We ran r2SCAN+rVV10 on the reaction SnH4(g) + H* → SnH3* + H2(g) (exchange with a surface group; the molecule's Sn atom gives one of its own H atoms to the leaving group, and takes the surface's) at a surface Si atom on hydrogen-passivated silicon (001) surface with 2×1 periodicity (surface cell area 2.36 nm²) and found that its length of the newly formed Sn-Si bond in the product is 2.57 Å and its length of the newly formed Sn-H bond in the product is 1.71 Å.